Simulation summary

[HSE06] N interstitial in a TiN(001)/monoclinic HfO₂(010)/TiN(001) stack containing 3.7 additional O per nm², 1.7 Å from the electrode's outer plane at interface 1, 9.4×10¹³ per cm² (remark: one site in one model): change in the electrode's Bader electron count caused by the defect = -1.26, Bader charge of the N atom = -1.40 e
[transition-state theory on rev-vdW-DF2//r2SCAN+rVV10] bare Ru(0001), reaction [CH3O3S]* + Ru(tmm)(CO)3 → [CH3O3S]Ru(tmm)(CO)2* + CO (Ru(tmm)(CO)3 = tricarbonyl(trimethylenemethane)ruthenium) at a full inhibitor layer of methanesulfonic acid (bound by MeSO3H → CH3SO3* + ½ H2; 5.7 per nm²), 1.57 nm² cell, gas at 10 Pa (remark: not checked against measurements; a product has no bond to the surface, and might desorb; an unconfirmed saddle; with estimated vibrations): log kb (base 10, backward reaction, s⁻¹) at 250 °C = 2.0
[HSE06] InGaZnO₄ (P2/m, #10), nitrogen incorporated on the oxygen sublattice, with its cations ordered, on the O site with 2 Ga + 2 Zn neighbours at a mean 1.99 Å, net spin 2 μB at charge +1 and 1 μB at charge 0, in a metastable form at charge 0 (remark: one charge is never the lowest (negative U)): generalized coordinate change ΔQ, charge states +1/0 = 2.12 amu^½ Å, largest single-atom relaxation between charge states +1 and 0 = 0.12 angstrom
[HSE06] 2H-MoS₂, chromium incorporated on the molybdenum sublattice (remark: this method missed its lab check on levels): free-to-bound emission linewidth at 300 K (hole capture in charge state -1) = 0.21 eV
[detailed balance with unit sticking on r2SCAN+rVV10//rev-vdW-DF2] TiF4 adsorbed on N/Ti-terminated TiN(100) (remark: the same calculation in rev-vdW-DF2 missed its lab check on binding energies): log10(kd/s⁻¹) for desorption at 200 °C = -20.6, log10(kd/s⁻¹) for desorption at 300 °C = -13.9, log10(kd/s⁻¹) for desorption at 400 °C = -9.3
[PBE0-D3(BJ)//ωB97X-D3(BJ)] gaseous Rh(NMe2)⁺, quartet, cation of: (dimethylamido)rhodium (remark: the doublet is spin-contaminated, so the true gap may differ much; a ground state's spin is unsure): electronic energy of the doublet relative to the quartet = 0.14 eV
[BEEF-vdW on rev-vdW-DF2 geometries] bare (001)-oriented monoclinic HfO₂ surface, ordered monolayer of the amine C8H19N (R-NH2 → RNH2*, R = octyl) (remark: not checked against measurements; a small difference, which magnifies errors; at one density or more, includes a rearrangement of the surface): reaction energy ΔEr per molecule inserted into the monolayer (from 2.53 to 3.79 molecules/nm², negative if downhill) = -1.2 eV
[HSE06-D3(BJ)//r2SCAN+rVV10] hydrogen-covered Si₀.₅Ge₀.₅ (001) surface with 2×1 periodicity, apart from the reaction site, with in-plane lattice constrained to silicon (ε = −2.0%), reaction Ge2H6(g) → GeH3* + GeH3* (dissociative adsorption) at the two atoms of one dimer (bare Ge and bare Ge), 2.36 nm² cell (remark: r2SCAN+rVV10 missed its lab check on barriers; one random arrangement of the alloy; other bonds change too; the product isn't quite the equation's): reverse activation energy = 1.27 eV